HSE predicts that orthorhombic Al3CuNi2 [Cmmm, No. 65] has a computed band gap of 0.00 eV.

HSE predicts that rhombohedral O6PbSn2Sr [R3, No. 146] (+1.6% uniaxial strain along [0001]) has a computed band gap of 3.72 eV.

OFR2 predicts that rhombohedral AsGa3InSb3 [R3m, No. 160] has a computed band gap of 0.00 eV.

HSE gives cubic AuCu4Er [F-43m, No. 216] (-1.2% biaxial strain in the (001) plane) a computed band gap of 0.00 eV.

HSE gives tetragonal In2MgSe4 [I-42m, No. 121] a computed band gap of 1.99 eV.

HSE predicts that monoclinic Fe5Ga [C2/m, No. 12] (+1.6% uniaxial strain along [010]) has a computed band gap of 0.00 eV.

r²SCAN predicts that HfPbO4 [I41/a] has a computed band gap of 1.91 eV.

r²SCAN predicts that Au5InP [P4/mmm] has a computed band gap of 0.00 eV.

HSE predicts that monoclinic F2K3N4Rb [Cm, No. 8] (at 15 GPa) has a computed band gap of 0.00 eV.

r2SCAN50 gives hexagonal AsK3 [P6_3/mmc, No. 194] (on the lattice of K3P) a computed band gap of 2.68 eV.

HSE gives trigonal ReS2Se4Sn2 [P3m1, No. 156] a computed band gap of 0.00 eV.

LDA predicts that SrAg4Zn [P-6m2] has a computed band gap of 0.00 eV.

r2SCANh+SOC gives trigonal Hg3MgSe2Te2 [P3m1, No. 156] (at 8 GPa) (remark: doubtful: the gap is so narrow that the bands may be crossed or inverted) a computed band gap of 0.12 eV.

HSE gives MgScAlO4 [R3m] a computed band gap of 6.11 eV.

HSEsol+SOC gives tetragonal Sn2W [I4/mcm, No. 140] a computed band gap of 0.00 eV.

HSE gives orthorhombic Co2Cu2NiTa [Imm2, No. 44] (remark: doubtful: the cell isn't fully relaxed) a computed band gap of 0.00 eV.

PBEsol+D3(BJ) gives trigonal AgAlSe2 [P3m1, No. 156] (+1% uniaxial strain along [1-100]) a computed band gap of 0.82 eV. Experiment gives unstrained AgAlSe2 (chalcopyrite, I-42d) a band gap of 2.55 eV.

optB88-vdW predicts that trigonal SSnTe7Zr3 [P3m1, No. 156] (-2.4% biaxial strain in the (0001) plane) has a computed band gap of 0.00 eV.

HSE gives chalcopyrite AlCuS2 [I-42d, No. 122] (-3% biaxial strain in the (110) plane) a computed band gap of 2.91 eV. In experiments on unstrained AlCuS2 (I-42d), the band gap is 3.6 eV (direct).

HISS predicts that orthorhombic S4SnSr2 [Ama2, No. 40] has a computed band gap of 4.25 eV.

WC predicts that hexagonal ordered ScTe0.5Se0.5 [P-6m2, No. 187] (+1.5% uniaxial strain along [0001]) has a computed band gap of 0.00 eV.

optB86b-vdW gives triclinic MoNb2O8 [P1, No. 1] (+0.8% biaxial strain in the (001) plane) a computed band gap of 2.06 eV.

DD-RSH-CAM gives tetragonal N8Sc5Y3 [P4mm, No. 99] a computed band gap of 1.10 eV.

GGA-PBEsol predicts that orthorhombic Ca2GaNiPt [Imm2, No. 44] has a computed band gap of 0.00 eV.

HSE gives monoclinic AuRbSeTe2 [C2/c, No. 15] a computed band gap of 1.29 eV.

r²SCAN predicts that monoclinic MgO6V2 [C2/m, No. 12] (-3.6% uniaxial strain along [100]) (remark: doubtful: a label or description may not fit the structure that was computed) has a computed band gap of 3.07 eV.

HSE predicts that hexagonal CNTaV [P6_3mc, No. 186] has a computed band gap of 0.00 eV.

mBJ gives trigonal BaO8Sb2Zr [P-3m1, No. 164] (on the lattice of BaZrP2O8) a computed band gap of 4.93 eV.

r²SCAN predicts that In4PAsSb2 [Pmm2] (at 3 GPa) has a computed band gap of 0.31 eV.

HSE gives hexagonal BaPdTe [P-6m2, No. 187] (remark: doubtful) a computed band gap of 0.46 eV.

HSE03 predicts that hexagonal KLiS [P6_3/mmc, No. 194] has a computed band gap of 3.56 eV.

evGW0@r2SCAN predicts that CuCNSe [R3m] has a computed band gap of 3.14 eV.